SevenNet-0 (machine-learned potential) gives ordered Ta0.5Nb0.5Mn2 (F-43m, no. 216) a polycrystalline longitudinal elastic wave velocity vl of 4.738 km s⁻¹, a polycrystalline shear wave velocity of 1.552 km s⁻¹ and a Debye temperature derived from elastic moduli of 222.0 K.
When Co (Fm-3m) is measured, the Debye temperature is 410 K (cubic). When Co (P63/mmc) is measured, the longitudinal speed of sound is 5.88 km/s (293 K) and the transverse speed of sound is 3.1 km/s (293 K). PET-OMat-S (machine-learned potential) predicts that fcc cobalt has a polycrystalline longitudinal elastic wave velocity vl of 5.757 km s⁻¹, a polycrystalline shear wave velocity of 3.287 km s⁻¹ and a Debye temperature derived from elastic moduli of 491.0 K.
PET-OMat-S (machine-learned potential) predicts that ScPd3 (Pm-3m) (on the lattice of LaPd3) has a polycrystalline longitudinal elastic wave velocity vl of 3.476 km s⁻¹, a polycrystalline shear wave velocity of 1.875 km s⁻¹ and a Debye temperature derived from elastic moduli of 233.8 K.
MACE-MPA-0 (machine-learned potential) predicts that Ta4FeTe4Se4 (F-43m, no. 216) (remark: not the ground state) has a polycrystalline longitudinal elastic wave velocity vl of 3.601 km s⁻¹, a polycrystalline shear wave velocity of 1.849 km s⁻¹ and a Debye temperature derived from elastic moduli of 211.0 K.
GGA-PBE predicts that ordered In0.4Ga0.6N (C2, no. 5) has a polycrystalline longitudinal elastic wave velocity vl of 6.317 km s⁻¹, a polycrystalline shear wave velocity of 3.505 km s⁻¹ and a Debye temperature derived from elastic moduli of 490.1 K.
r²SCAN predicts that Rb2SbNbO6 (Fm-3m, no. 225) has a polycrystalline longitudinal elastic wave velocity vl of 7.600 km s⁻¹, a polycrystalline shear wave velocity of 4.608 km s⁻¹ and a Debye temperature derived from elastic moduli of 643.7 K.
PET-MAD-S 1.6 (machine-learned potential) predicts that L12 YIn3 has a polycrystalline longitudinal elastic wave velocity vl of 3.486 km s⁻¹, a polycrystalline shear wave velocity of 1.911 km s⁻¹ and a Debye temperature derived from elastic moduli of 218.3 K.
As measured, Pd (Fm-3m) has a longitudinal speed of sound of 4540 m/s (fcc, 293 K), a transverse speed of sound of 1900 m/s (fcc) and a Debye temperature of 275 K. EAM (force field) predicts that face-centered cubic palladium has a polycrystalline longitudinal elastic wave velocity vl of 4.659 km s⁻¹, a polycrystalline shear wave velocity of 2.029 km s⁻¹ and a Debye temperature derived from elastic moduli of 278.3 K.